Computed values

| compound | system | functional | remark | activation energy of the vacancy hop relative to that of Ni itself (difference in barriers minus vacancy binding) [eV] |
|---|---|---|---|---|
| Be_Ni substitutional defect in amorphous Ni55W45 | mean value over the sites sampled | PBEsol on r2SCAN geometries | the same calculation in r2SCAN missed its lab check; a learned potential made the glass; only 2 sites gave a value; sites were chosen for an easy hop of the host's atom | 0.01 |